{"compound": "indium dopant replacing germanium at site 3 of atomic plane 2 (coordinated by 1 Ge and 3 Si) at the interface between Si₀.₅Ge₀.₅ and amorphous Ti₀.₅₀(Si,Ge)0.50, sample 7", "method": "r2SCAN (unrelaxed, spin orbit: False)", "E_seg relative to the bulk [eV]": -0.273, "electron Schottky barrier shift Δφ_Bn [eV]": 0.620}
{"compound": "reaction between F₂(H₃SiO)Si-OCF₃ and HF", "method": "CCSD(T) at the basis limit", "E_act [eV]": 1.104, "energy of reaction [eV]": -0.422}